Calculated properties

Cu₂W₂NbTa₃ [#25] by DFT-HSE06 -> density of states within about 0.2 eV of the Fermi level 0.752 states/eV per atom
AlCu₂LaMg [#119] by HSEsol -> density of states within about 0.2 eV of the Fermi level 0.624 states/eV per atom
NbTiC₂ [#160], keeping the TiCrC₂ lattice by r2SCAN+rVV10 -> density of states within about 0.2 eV of the Fermi level 0.363 states/eV per atom, mean Fermi velocity 3.949 10⁵ m/s
Al₃ZnCa₃Ge₂ [#189] by WC -> density of states within about 0.2 eV of the Fermi level 0.346 states/eV per atom
TiMo2Mn [F-43m], on the lattice of WMo2Mn by DFT-PBEsol -> density of states within about 0.2 eV of the Fermi level 0.722 states/eV per atom, mean Fermi velocity 4.050 10⁵ m/s
Zn2CuAs [Fm-3m] by DFT (LDA) -> density of states within about 0.2 eV of the Fermi level 0.217 states/eV per atom, mean Fermi velocity 8.338 10⁵ m/s
V₂Se₃ [#167] by DFT (LDA) (remark: not the ground state; doubtful) -> density of states within about 0.2 eV of the Fermi level 0.831 states/eV per atom
SnSi3 [P-6m2] by DFT-r2SCAN -> density of states within about 0.2 eV of the Fermi level 0.097 states/eV per atom, shear modulus (Hill average) 46.82 GPa, Young's modulus (Hill average) 116.5 GPa, elastic constant C11 137.8 GPa, elastic constant C12 52.97 GPa, elastic constant C13 29.91 GPa
HfIn3N4 [Pm-3m], +1.6% biaxial strain in the (110) plane by rVV10 -> density of states within about 0.2 eV of the Fermi level 0.276 states/eV per atom, energy relative to the unstrained cell 4.982 meV/atom, mean in-plane stress, positive in tension 3.891 GPa
Zn₂AgMg [#123], keeping the MgPdZn₂ lattice by MS2 -> density of states within about 0.2 eV of the Fermi level 0.280 states/eV per atom, mean Fermi velocity 11.63 10⁵ m/s
Pd₂Ta₃ [#139] by DFT-r2SCAN -> density of states within about 0.2 eV of the Fermi level 0.647 states/eV per atom, Drude plasma energy (mean over directions) 5.088 eV, Drude plasma energy (in the basal plane) 5.728 eV, Drude plasma energy (along c) 3.473 eV, resistivity times mean free path, ρλ (mean over directions) 9.926 10⁻¹⁶ Ω m², resistivity times mean free path, ρλ (in the basal plane) 7.876 10⁻¹⁶ Ω m²
VRb₂Br₄I₂ [#12] by DFT-PBEsol -> density of states within about 0.2 eV of the Fermi level 0.717 states/eV per atom, spin polarisation near the Fermi level 99.10 %, largest spin moment on one atom 1.102 μB